First-principles data

formula, space group, case, functional, surface energy [J/m²]
ilmenite-type MgGeO3, R-3, "(10-11) surface, ending in O over Ge", r²SCAN, 1.61